Computed values

Al4 La1 Y1 (F4̄3m)
functional: HSEsol
average volume per atom: 21.0 A^3/atom